Q: What does optB86b-vdW give for the (010) face of strontium orthogermanate [No. 70] (13.0 Å thin film)?
A: The ionization potential (IP) is 5.38 eV.

Q: What does DFT-PBEsol give for the (100) face of Si2CSn [No. 42] (12.8 Å thin film)?
A: The ionization potential (IP) is 4.81 eV.

Task: estimate the hybrid DFT (HSE06) result for the (100) face of Be3ZnO4 [No. 121] (10.0 Å thin film).
Answer: ionization potential (IP) 7.61 eV

Task: estimate the DFT (r2SCAN) result for the (001) face of CsAuSe2S [No. 15] (14.1 Å thin film).
Answer: ionization potential (IP) 5.12 eV

Q: What does DFT (r2SCAN) give for the (100) face of Mg4NiO5 [No. 12] (17.1 Å thin film)?
A: The ionization potential (IP) is 4.36 eV.

Q: What does vdW-DF-C09 give for the (100) surface of HgTl4S2 [P-1] (11.6 Å film)?
A: The ionization potential (IP) is 4.34 eV.

Task: estimate the HSE06+D3 result for an atomically thin sheet of dibismuth tritelluride [No. 160] (3 ML) (remark: doubtful).
Answer: ionization potential (IP) 5.36 eV
Measurements on Bi2Te3 (R-3m) find an ionisation energy of 5.3 eV (photoemission threshold).

Task: estimate the DFT (r2SCAN) result for the (110) face of In2NAs [No. 26] (16.9 Å thin film).
Answer: ionization potential (IP) 5.08 eV

Q: What does DFT-PBEsol give for the (100) face of Cs2MgI4 [No. 139] (14.5 Å thin film)?
A: The ionization potential (IP) is 5.22 eV.

Q: What does HISS+SOC give for the (100) surface of BaZnO2 [Pnma] (9.0 Å film)?
A: The ionization potential (IP) is 4.26 eV.

Q: What does DFT (r2SCAN) give for the (100) face of ZnIn2SnSb4 [No. 121] (16.0 Å thin film)?
A: The ionization potential (IP) is 5.06 eV.

Q: What does DFT-PBEsol give for the (010) face of ScNbCo2Sb2 [No. 31] (8.4 Å thin film)?
A: The ionization potential (IP) is 4.38 eV.

Q: What does HSE12s give for the (010) face of CaZnAs [No. 12] (4.2 Å thin film)?
A: The ionization potential (IP) is 3.22 eV.

Q: What does HISS give for the (110) surface of CuSnSbSe3 [P21/m] (10.7 Å film)?
A: The ionization potential (IP) is 5.35 eV.

Q: What does DFT (LDA) give for a neutral vacancy on the O sublattice (V_O) (next to 1 Mg and 2 Si) in a sheet of MgSnSi2O6 (30 atoms/cell) (remark: doubtful)?
A: The ionization potential (IP) is 3.50 eV.

Q: What does r²SCAN+D3(BJ) give for an atomically thin sheet of Sb4S2SeTe3 [No. 8] (2 ML) (remark: doubtful)?
A: The ionization potential (IP) is 5.93 eV.